First-principles data

pyrite-type PbO2 (Pa-3), Ge substituting for Pb, 1 in 16 by r2SCAN+rVV10 => theoretical HOMO-LUMO energy gap ΔE_HL 0.000 eV
trigonal Mg₃Pd₄In₂ (P3̄m1, no. 164) by HSE06 => density of states within about 0.4 eV of the Fermi energy 0.312 states/eV per atom
MnCu3Al4 (P4/mmm), (110) surface, 10.3 Å film by HISS (remark: doubtful) => density of states within about 0.2 eV of the Fermi energy 0.186 states/eV per atom
monoclinic MgZn₆S₃Te₄ (Cm, no. 8), As-for-Te substitution (AsTe) (site 3 of 4), site fraction 1/12 by r2SCAN+D3(BJ) (remark: doubtful) => substitutional energy 1.21 eV
rhombohedral Mg₃Ni₅O₈ (R3̄m, no. 166), Pt-for-Ni substitution (PtNi) (site 1 of 3), site fraction 1/10 by r2SCAN (remark: not the ground state) => lattice parameter a 5.975 Å, lattice parameter c 14.57 Å, average distance from the impurity site to the 6 nearest atoms 2.233 Å, ΔV_atom/V_atom 2.864 %
(110)-oriented orthorhombic MnPt₃Cu surface (Cmcm, no. 63), film 7.6 angstroms in thickness by HSE06 (remark: not the ground state) => density of states within about 0.2 eV of the Fermi energy 0.344 states/eV per atom, spin polarization near the Fermi level 4.31 %, highest spin magnetic moment among all atomic sites 4.498 Bohr magnetons
rhombohedral LiN₃ (lithium azide) (R3̄m, no. 166), (112̄0) surface plane, film 9.7 angstroms in thickness by PBEsol+D3(BJ) => theoretical energy band gap 3.53 eV
rhombohedral NiCu₂Al₂ (R3̄m, no. 166) by r2SCAN => density of states within about 0.4 eV of the Fermi energy 0.548 states/eV per atom
(010)-oriented orthorhombic VCr₅ surface (Cmmm, no. 65), film 12.0 angstroms in thickness by r2SCAN+rVV10 => density of states within about 0.2 eV of the Fermi energy 0.724 states/eV per atom
GeTaO3 (C2) by MACE-MPA-0 (machine-learned potential) => cell volume per atom 16.6 A^3/atom
cubic Te (tellurium) (Pm3̄m, no. 221), (001) surface plane, film 13.0 angstroms in thickness by r2SCAN+SOC (remark: doubtful: it includes the strain energy of another functional's geometry) => surface formation energy 0.16 J m-2
hexagonal IrPd₅ (P6̄m2, no. 187) by PBEsol => density of states within about 0.2 eV of the Fermi energy 2.000 states/eV per atom, Voigt–Reuss–Hill shear modulus 58.00 GPa, Young's modulus (Voigt–Reuss–Hill average) 160.3 GPa, elastic constant C11 328.8 GPa, elastic constant C12 201.6 GPa, elastic constant C13 162.0 GPa